DFT results

1. reaction Rh(C2H4)2(acac)(g) + 5/2 H2(g) → Rh(s) + 2 C2H4(g) + 2 CO(g) + 3 CH4(g), acac: acetylacetonate: optB88-vdW//rev-vdW-DF2 (remark: this method missed its lab check, putting depositions too far uphill) reaction energy (electronic) 0.05 eV, thermodynamic driving force as ΔG of reaction at 200 °C, each gas at 1 bar -2.69 eV, thermodynamic driving force as ΔG of reaction at 300 °C, each gas at 1 bar -3.26 eV, thermodynamic driving force as ΔG of reaction at 400 °C, each gas at 1 bar -3.82 eV
2. reaction MoO2I2(g) + 2 SiH4(g) → Mo(s) + 2 SiO(g) + 4 H2(g) + 2 I(g): rev-vdW-DF2 (remark: this method missed its lab check, putting depositions too far uphill) reaction energy (electronic) 5.44 eV, thermodynamic driving force as ΔG of reaction at 200 °C, each gas at 1 bar 2.49 eV, thermodynamic driving force as ΔG of reaction at 300 °C, each gas at 1 bar 1.91 eV, thermodynamic driving force as ΔG of reaction at 400 °C, each gas at 1 bar 1.33 eV